Calculated properties

According to DFT (r2SCAN), Sc2NiIn8 (P4/mmm) has a shear modulus of 27 GPa and a Young's modulus of 71 GPa.
At the r2SCAN+U level, MnNi3O6 (#65) shows a volume of 10 Å³ per atom.
According to DFT (r2SCAN), HgSr3N (#221) has a volume of 29 Å³ per atom.
According to Boltzmann equation in r2SCAN, BaSiO3 (barium metasilicate) (#2) has a share of the lattice thermal conductivity that is tunnelling between modes at 300 K by the Boltzmann equation in r2SCAN of 22.62 %, a ratio of the lattice thermal conductivity in r2SCAN at 300 K in the best direction to that in the worst of 1.65, a lattice thermal conductivity in r2SCAN at 300 K in the worst direction of 0.91 W/(m K), a mean width of the phonons, as a share of their frequency, in r2SCAN at 300 K of 2.9 % and a mean lattice thermal conductivity at 300 K by the Boltzmann equation in r2SCAN of 1.16 W/(m K).
At the r2SCAN+U level, Cu3VO4 (copper(I) vanadate) (#8) (non-spin-polarized) shows a volume of 12 Å³ per atom.
At the DFT (r2SCAN) level, CuAu-ordered InAlAs2 (P-4m2) shows an electron-phonon coupling λ with 0.05 holes per atom in r2SCAN of 0.259, a logarithmic mean energy of the phonons that couple with 0.05 holes per atom in r2SCAN of 14.6 meV, a superconducting temperature by anisotropic theory with 0.05 holes per atom in r2SCAN of 0.0 K and a superconducting temperature with 0.05 holes per atom in r2SCAN of 0.0 K.
According to DFT (r2SCAN), GaBaK (#164) has a width of the hyperbolic range of photon energy of 0.00 eV, a chroma C* of 8, a lightness L* of 73, a redness a* of 1, a yellowness b* of 8 and a least plasma energy over polarisations of 1.64 eV.
According to DFT (r2SCAN), Sc2SiAs (#63) has a net magnetic moment of 0.0 μB per atom.
According to PBEsol, harmonic, AuSc2 (#62) (element: Au) has a lowest optical phonon at Γ (negative if imaginary) by PBEsol of 60 cm⁻¹, a highest phonon at Γ without the LO shift by PBEsol of 254 cm⁻¹, a lowest phonon among the waves that double the cell (negative if imaginary) by PBEsol of 33 cm⁻¹, a most imaginary phonon (negative, or 0 if there is none) by PBEsol of 0 cm⁻¹, a top of the phonon spectrum by PBEsol of 257 cm⁻¹ and a mean phonon frequency by PBEsol of 152 cm⁻¹.
At the DFT (r2SCAN) level, CoAs2O6 (#162) (start: r²SCAN) shows a band gap of the r2SCAN run from which G0W0 starts of 1.88 eV.
At the r2SCAN with the coupling to phonons level, Ti3SiO (#63) shows a Sommerfeld coefficient γ in r2SCAN of 5.30 mJ/(mol K²).
According to DFT (r2SCAN), the (121) surface of Li4Ba3Bi4 (Immm) has a surface energy of 0.5 J/m².
According to r2SCAN+rVV10, GaNiY (#62) has a formation energy of -0.7 eV per atom.
According to DFT (r2SCAN), Sc2AsS (#166) has a volume of 19 Å³ per atom.
At the hybrid DFT (HSE06) level, CdGeAsP (I212121) shows a computed band gap of 1.1 eV.
At the r2SCAN+U level, Ni2SiO4 (nickel orthosilicate) (#227) (remark: without scattering by spins) shows a lattice thermal conductivity along a at 300 K by the Boltzmann equation in r2SCAN+U of 28.45 W/(m K), a lattice thermal conductivity along b at 300 K by the Boltzmann equation in r2SCAN+U of 28.45 W/(m K), a lattice thermal conductivity along c at 300 K by the Boltzmann equation in r2SCAN+U of 28.45 W/(m K), a lattice thermal conductivity in its best direction at 300 K by the Boltzmann equation in r2SCAN+U of 28.45 W/(m K) and a mean lattice thermal conductivity with one isotope of each element at 300 K by the Boltzmann equation in r2SCAN+U of 29.21 W/(m K).
According to hybrid DFT (HSE06), ZnMg2P2 (#156) has a computed band gap of 1.6 eV.
At the DFT (r2SCAN) level, CdMgGe2P4 (#82) shows a volume of 22 Å³ per atom.
At the DFT (r2SCAN) level, AuPdSb2 (#164) shows a shear modulus of 20 GPa and a Young's modulus of 56 GPa.
At the DFT (r2SCAN) level, In5ZnS8 (#216) shows a formation energy of -0.7 eV per atom.
According to r2SCAN+rVV10, CdMoO2(PO4) (P21/c) has a bulk modulus of 122 GPa.
At the hybrid DFT (HSE06) level, lanthanum stannate pyrochlore shows a static dielectric constant of 17.
At the r2SCAN+rVV10 level, Nb2CsS4 (#58) shows a density of 4.31 g/cm³, an energy above competing phases of 39 meV/atom, a cohesive energy of 5.23 eV/atom and a states at Fermi level of 0.38 per eV per atom.
According to DFT (r2SCAN), the (100) surface of Sn2Fe5B (#140) (remark: perhaps lowered by a distortion) has a surface energy of 1.0 J/m².